compound & system & theory & remark & result \\
\hline
a-InZnO (In:Zn = 1:3) & O atom (bonded to 4 In; 2.74 Å from the defect) at an O vacancy (charge +2; the missing O was bonded to 2 In and 2 Zn; nearest metals Zn at 2.1 Å, Zn at 2.5 Å, In at 2.5 Å, Zn at 2.9 Å and In at 2.9 Å) & r2SCAN & not checked against measurements; a learned potential made the glass; includes a lasting rearrangement of the glass; without the cell's charged background, about 0.2 eV higher per unit of positive charge; with the core hole its sign may differ & initial-state O 1s binding-energy shift (relative to its element's mean in the defect-free film) 0.19 eV; initial-state O 1s binding-energy shift (relative to the same atom without the defect) 0.19 eV \\
a-InGaO (In:Ga = 2:1) & O atom (bonded to 3 In; 3.44 Å from the defect) at interstitial H (charge -1; as H on metal; nearest metals In at 1.8 Å, In at 2.3 Å, Ga at 2.5 Å, In at 3.2 Å and Ga at 3.5 Å) & r2SCAN & not checked against measurements; a learned potential made the glass; usually not the lowest form at this charge; without the cell's charged background, about 0.2 eV higher per unit of positive charge; with the core hole its sign may differ & initial-state O 1s binding-energy shift (relative to its element's mean in the defect-free film) -0.35 eV; initial-state O 1s binding-energy shift (relative to the same atom without the defect) -0.12 eV \\
amorphous In-Ga-Zn oxide (In:Ga:Zn = 5:1:3) & O atom (bonded to 3 In and 1 Zn; 2.56 Å from the defect) at interstitial H (charge +1; as a hydroxyl; nearest metals Zn at 2.3 Å, Zn at 2.4 Å, Zn at 2.6 Å, In at 2.8 Å and Zn at 3.0 Å) & r2SCAN & not checked against measurements; a learned potential made the glass; without the cell's charged background, about 0.2 eV higher per unit of positive charge; with the core hole its sign may differ & initial-state O 1s binding-energy shift (relative to its element's mean in the defect-free film) -0.03 eV; initial-state O 1s binding-energy shift (relative to the same atom without the defect) 0.09 eV \\
a-GaZnO (Ga:Zn = 1:1) & O atom (neighbours Ga at 1.87 Å (which has 4 O), Ga at 1.87 Å (4 O), Zn at 2.04 Å (4 O), Zn at 2.41 Å (4 O); 3.22 Å from the defect) at an O vacancy holding one H (charge -1; as H on metal; the missing O was bonded to 1 Ga and 2 Zn; nearest metals Zn at 1.5 Å, Zn at 2.1 Å, Ga at 2.7 Å, Ga at 2.9 Å and Ga at 3.4 Å) & r2SCAN & not checked against measurements; a learned potential made the glass; metals trap two of the electrons; without the cell's charged background, about 0.2 eV higher per unit of positive charge; with the core hole its sign may differ & initial-state O 1s binding-energy shift (relative to its element's mean in the defect-free film) 0.30 eV; initial-state O 1s binding-energy shift (relative to the same atom without the defect) -0.58 eV \\
a-GaZnO (Ga:Zn = 2:1) & interstitial H (charge +1) & r2SCAN & not checked against measurements; a learned potential made the glass; without the cell's charged background, about 0.2 eV higher per unit of positive charge; with the core hole its sign may differ; some sites include a lasting rearrangement of the glass & initial-state O 1s binding-energy shift (averaged over the O other than a hydroxyl's within 4 Å of the defect, relative to the same atoms without it, mean over 32 sites) 0.10 eV; initial-state O 1s binding-energy shift (averaged over the O other than a hydroxyl's within 4 Å of the defect, relative to the same atoms without it, lowest of 32 sites) -0.12 eV; initial-state O 1s binding-energy shift (averaged over the O other than a hydroxyl's within 4 Å of the defect, relative to the same atoms without it, highest of 32 sites) 0.24 eV \\
a-InGaO (In:Ga = 3:1) & O atom (bonded to 4 In; 3.87 Å from the defect) at interstitial H (charge -1; as a hydroxyl; nearest metals In at 2.6 Å, In at 2.6 Å, In at 3.0 Å, In at 3.0 Å and Ga at 3.2 Å) & r2SCAN & not checked against measurements; a learned potential made the glass; it may ionize in a larger cell; metals trap two of the electrons, and in HSE06 such forms are almost never as stable as charge +1; includes a lasting rearrangement of the glass; without the cell's charged background, about 0.2 eV higher per unit of positive charge; with the core hole its sign may differ & initial-state O 1s binding-energy shift (relative to its element's mean in the defect-free film) 0.26 eV; initial-state O 1s binding-energy shift (relative to the same atom without the defect) -0.04 eV \\
amorphous In₂O₃ & O atom (bonded to 4 In; 3.96 Å from the defect) at an O vacancy (charge 0; the missing O was bonded to 4 In; nearest metals In at 1.7 Å, In at 2.0 Å, In at 2.3 Å, In at 2.7 Å and In at 3.4 Å) & r2SCAN & not checked against measurements; a learned potential made the glass; with the core hole its sign may differ & initial-state O 1s binding-energy shift (relative to its element's mean in the defect-free film) -0.25 eV; initial-state O 1s binding-energy shift (relative to the same atom without the defect) 0.01 eV \\
amorphous In-Zn oxide (In:Zn = 2:1) & O atom (bonded to 1 In and 3 Zn; 2.81 Å from the defect) at an O vacancy holding two H (charge +2; as one H on metal and a hydroxyl; the missing O was bonded to 1 In and 2 Zn; nearest metals Zn at 1.7 Å, In at 2.1 Å, Zn at 2.5 Å, In at 3.4 Å and In at 3.5 Å) & r2SCAN & not checked against measurements; a learned potential made the glass; without the cell's charged background, about 0.2 eV higher per unit of positive charge; with the core hole its sign may differ & initial-state O 1s binding-energy shift (relative to its element's mean in the defect-free film) 0.02 eV; initial-state O 1s binding-energy shift (relative to the same atom without the defect) 0.32 eV \\
a-InGaO (In:Ga = 1:2) & O atom (bonded to 3 In and 1 Ga; 3.81 Å from the defect) at interstitial H (charge +1; as a hydroxyl; nearest metals Ga at 2.3 Å, In at 2.4 Å, In at 2.6 Å, Ga at 2.7 Å and In at 2.9 Å) & r2SCAN & not checked against measurements; a learned potential made the glass; without the cell's charged background, about 0.2 eV higher per unit of positive charge; with the core hole its sign may differ & initial-state O 1s binding-energy shift (relative to its element's mean in the defect-free film) 0.19 eV; initial-state O 1s binding-energy shift (relative to the same atom without the defect) 0.14 eV \\
a-InZnO (In:Zn = 5:1) & O atom (bonded to 4 In; 3.34 Å from the defect) at interstitial H (charge -1; as a hydroxyl; nearest metals Zn at 2.5 Å, In at 2.7 Å, In at 2.9 Å, In at 2.9 Å and In at 3.1 Å) & r2SCAN & not checked against measurements; a learned potential made the glass; it may ionize in a larger cell; metals trap two of the electrons, and in HSE06 such forms are almost never as stable as charge +1; includes a lasting rearrangement of the glass; without the cell's charged background, about 0.2 eV higher per unit of positive charge; with the core hole its sign may differ & initial-state O 1s binding-energy shift (relative to its element's mean in the defect-free film) -0.26 eV; initial-state O 1s binding-energy shift (relative to the same atom without the defect) -0.02 eV \\
a-GaZnO (Ga:Zn = 1:5) & O atom (bonded to 4 Zn; 2.82 Å from the defect) at an O vacancy (charge 0; the missing O was bonded to 1 Ga and 2 Zn; nearest metals Zn at 1.6 Å, Zn at 1.6 Å, Ga at 1.6 Å, Zn at 3.2 Å and Zn at 3.4 Å) & r2SCAN & not checked against measurements; a learned potential made the glass; with the core hole its sign may differ & initial-state O 1s binding-energy shift (relative to its element's mean in the defect-free film) -0.05 eV; initial-state O 1s binding-energy shift (relative to the same atom without the defect) 0.19 eV \\
amorphous 1:3:6 indium-gallium-zinc oxide & O atom (bonded to 2 Ga and 2 Zn; 3.24 Å from the defect) at an O vacancy holding two H (charge +2; as one H on metal and a hydroxyl; the missing O was bonded to 4 Zn; nearest metals Zn at 1.8 Å, Zn at 2.1 Å, Zn at 2.7 Å, Zn at 2.9 Å and Ga at 3.5 Å) & r2SCAN & not checked against measurements; a learned potential made the glass; without the cell's charged background, about 0.2 eV higher per unit of positive charge; with the core hole its sign may differ & initial-state O 1s binding-energy shift (relative to its element's mean in the defect-free film) 0.76 eV; initial-state O 1s binding-energy shift (relative to the same atom without the defect) 0.40 eV \\
amorphous In-Ga oxide (In:Ga = 1:1) & O atom (neighbours Ga at 1.90 Å (which has 4 O), Ga at 1.93 Å (4 O), Ga at 1.98 Å (5 O); 2.38 Å from the defect) at an O vacancy (charge 0; the missing O was bonded to 3 Ga; nearest metals Ga at 1.5 Å, Ga at 1.6 Å, Ga at 2.4 Å, In at 3.4 Å and Ga at 3.4 Å) & r2SCAN & not checked against measurements; a learned potential made the glass; with the core hole its sign may differ & initial-state O 1s binding-energy shift (relative to its element's mean in the defect-free film) 0.71 eV; initial-state O 1s binding-energy shift (relative to the same atom without the defect) 0.37 eV \\
amorphous 3:1:2 indium-gallium-zinc oxide & O atom (bonded to 3 Zn; to 1 Ga and 3 Zn without the defect; 3.31 Å from the defect) at interstitial H (charge -1; as a hydroxyl; nearest metals Ga at 2.3 Å, Zn at 2.6 Å, In at 2.7 Å, Ga at 2.8 Å and In at 2.8 Å) & r2SCAN & not checked against measurements; a learned potential made the glass; it may ionize in a larger cell; metals trap two of the electrons, and in HSE06 such forms are almost never as stable as charge +1; without the cell's charged background, about 0.2 eV higher per unit of positive charge; with the core hole its sign may differ & initial-state O 1s binding-energy shift (relative to its element's mean in the defect-free film) -0.80 eV; initial-state O 1s binding-energy shift (relative to the same atom without the defect) -1.24 eV \\
amorphous 2:1:2 indium-gallium-zinc oxide & O atom (bonded to 2 Ga and 1 Zn; 2.50 Å from the defect) at interstitial H (charge +1; as a hydroxyl; nearest metals Ga at 2.5 Å, Ga at 2.5 Å, Zn at 2.6 Å, In at 2.7 Å and In at 2.7 Å) & r2SCAN & not checked against measurements; a learned potential made the glass; includes a lasting rearrangement of the glass; without the cell's charged background, about 0.2 eV higher per unit of positive charge; with the core hole its sign may differ & initial-state O 1s binding-energy shift (relative to its element's mean in the defect-free film) -0.09 eV; initial-state O 1s binding-energy shift (relative to the same atom without the defect) -0.08 eV \\
amorphous 1:4:1 indium-gallium-zinc oxide & O atom (bonded to 1 In, 1 Ga and 1 Zn; 3.29 Å from the defect) at interstitial H (charge -1; as H on metal; nearest metals Zn at 1.7 Å, Zn at 1.7 Å, Ga at 2.6 Å, Ga at 3.1 Å and In at 3.3 Å) & r2SCAN & not checked against measurements; a learned potential made the glass; usually not the lowest form at this charge; without the cell's charged background, about 0.2 eV higher per unit of positive charge; with the core hole its sign may differ & initial-state O 1s binding-energy shift (relative to its element's mean in the defect-free film) -0.10 eV; initial-state O 1s binding-energy shift (relative to the same atom without the defect) -0.08 eV \\
amorphous 3:2:1 indium-gallium-zinc oxide & O atom (bonded to 2 In and 1 Ga; 3.46 Å from the defect) at interstitial H (charge -1; as a hydroxyl; nearest metals Ga at 2.4 Å, Ga at 2.5 Å, Zn at 2.5 Å, In at 2.7 Å and In at 2.7 Å) & r2SCAN & not checked against measurements; a learned potential made the glass; it may ionize in a larger cell; metals trap two of the electrons, and in HSE06 such forms are almost never as stable as charge +1; without the cell's charged background, about 0.2 eV higher per unit of positive charge; with the core hole its sign may differ & initial-state O 1s binding-energy shift (relative to its element's mean in the defect-free film) -0.62 eV; initial-state O 1s binding-energy shift (relative to the same atom without the defect) -0.18 eV \\
amorphous 2:1:3 indium-gallium-zinc oxide & O atom (bonded to 3 In and 1 Ga; 3.67 Å from the defect) at interstitial H (charge +1; as a hydroxyl; nearest metals In at 2.5 Å, In at 2.6 Å, Ga at 2.6 Å, Zn at 2.7 Å and In at 2.7 Å) & r2SCAN & not checked against measurements; a learned potential made the glass; without the cell's charged background, about 0.2 eV higher per unit of positive charge; with the core hole its sign may differ & initial-state O 1s binding-energy shift (relative to its element's mean in the defect-free film) 0.41 eV; initial-state O 1s binding-energy shift (relative to the same atom without the defect) 0.10 eV \\
a-InGaO (In:Ga = 1:5) & O atom (bonded to 2 In and 1 Ga; 2.87 Å from the defect) at an O vacancy holding one H (charge +1; as H on metal; the missing O was bonded to 1 In and 2 Ga; nearest metals Ga at 1.6 Å, Ga at 2.0 Å, In at 2.5 Å, Ga at 3.3 Å and Ga at 3.6 Å) & r2SCAN & not checked against measurements; a learned potential made the glass; without the cell's charged background, about 0.2 eV higher per unit of positive charge; with the core hole its sign may differ & initial-state O 1s binding-energy shift (relative to its element's mean in the defect-free film) -0.10 eV; initial-state O 1s binding-energy shift (relative to the same atom without the defect) 0.20 eV \\
amorphous Ga₂O₃ & O atom (bonded to 3 Ga; 2.68 Å from the defect) at an O vacancy (charge +2; the missing O was bonded to 3 Ga; nearest metals Ga at 2.1 Å, Ga at 2.2 Å, Ga at 3.0 Å, Ga at 3.1 Å and Ga at 3.3 Å) & r2SCAN & not checked against measurements; a learned potential made the glass; without the cell's charged background, about 0.2 eV higher per unit of positive charge; with the core hole its sign may differ & initial-state O 1s binding-energy shift (relative to its element's mean in the defect-free film) 0.85 eV; initial-state O 1s binding-energy shift (relative to the same atom without the defect) 0.61 eV \\
amorphous In-Zn oxide (In:Zn = 1:5) & O atom (bonded to 2 In and 2 Zn; 3.05 Å from the defect) at an O vacancy (charge 0; the missing O was bonded to 2 In and 2 Zn; nearest metals Zn at 1.7 Å, In at 1.9 Å, In at 2.3 Å, Zn at 2.3 Å and Zn at 2.9 Å) & r2SCAN & not checked against measurements; a learned potential made the glass; it may ionize in a larger cell; with the core hole its sign may differ & initial-state O 1s binding-energy shift (relative to its element's mean in the defect-free film) 0.14 eV; initial-state O 1s binding-energy shift (relative to the same atom without the defect) 0.07 eV \\
amorphous 1:2:1 indium-gallium-zinc oxide & O atom (bonded to 2 Ga and 1 Zn; 2.83 Å from the defect) at an O vacancy with one H 3.9 Å away (charge -1; as H on metal; the missing O was bonded to 1 In and 2 Ga; the metals nearest to the vacant site are In at 1.4 Å, Ga at 1.7 Å, Zn at 2.2 Å, Ga at 2.8 Å and Zn at 3.6 Å) & r2SCAN & not checked against measurements; a learned potential made the glass; metals trap two of the electrons, and in HSE06 such forms are almost never as stable as charge +1; without the cell's charged background, about 0.2 eV higher per unit of positive charge; with the core hole its sign may differ & initial-state O 1s binding-energy shift (relative to its element's mean in the defect-free film) -0.08 eV; initial-state O 1s binding-energy shift (relative to the same atom without the defect) -0.30 eV \\
amorphous In-Ga-Zn oxide (In:Ga:Zn = 5:1:6) & O atom (bonded to 1 In and 3 Zn; 2.94 Å from the defect) at an O vacancy with one H 3.7 Å away (charge -1; as H on metal; the missing O was bonded to 2 In and 2 Zn; the metals nearest to the vacant site are Zn at 1.8 Å, In at 2.0 Å, Zn at 2.3 Å, In at 2.7 Å and In at 3.4 Å) & r2SCAN & not checked against measurements; a learned potential made the glass; it may ionize in a larger cell; metals trap two of the electrons, and in HSE06 such forms are almost never as stable as charge +1; without the cell's charged background, about 0.2 eV higher per unit of positive charge; with the core hole its sign may differ & initial-state O 1s binding-energy shift (relative to its element's mean in the defect-free film) -0.34 eV; initial-state O 1s binding-energy shift (relative to the same atom without the defect) -0.47 eV \\
a-InZnO (In:Zn = 1:2) & O atom (bonded to 1 In and 3 Zn; 3.47 Å from the defect) at interstitial H (charge +1; as a hydroxyl; nearest metals Zn at 2.3 Å, Zn at 2.5 Å, In at 2.7 Å, In at 2.7 Å and In at 2.7 Å) & r2SCAN & not checked against measurements; a learned potential made the glass; without the cell's charged background, about 0.2 eV higher per unit of positive charge; with the core hole its sign may differ & initial-state O 1s binding-energy shift (relative to its element's mean in the defect-free film) 0.24 eV; initial-state O 1s binding-energy shift (relative to the same atom without the defect) 0.06 eV \\